According to DFT (r2SCAN), In₂GaAsSb₂ (space group No. 156) ((0001)-plane biaxial strain: -0.75%) has a lattice constant a of 4.399 Å, a c of 21.85 Å, a density of 5.604 g/cm^3, a mean NN distance of 2.674 Å, a minimum distance from In to its nearest neighbors of 2.635 Å and a longest In–neighbour distance in the first coordination sphere of 2.845 Å.
At the r2SCAN+D3(BJ)-ATM+SOC level, BaPdO₃ (space group No. 186) (+2.4% strain along the [112̄0] axis, no transverse cell relaxation) shows a strain energy of 3.265 meV atom⁻¹ and a uniaxial stress σ (positive in tension) of 2.811 GPa.
At the PET-OMAD-S (machine-learned potential) level, HfZrCB (space group No. 123) shows a C44 of 90.47 GPa, a Poisson's ratio (Hill) of 0.240, an isotropic aggregate VP of 6.117 km s⁻¹, a polycrystalline shear wave velocity of 3.579 km s⁻¹ and a Debye temperature from elastic wave velocities of 500.1 K.
According to hybrid DFT (HSE06), Sc5RuAl4 (space group P4/mmm) has a theoretical energy band gap of 0.0 eV.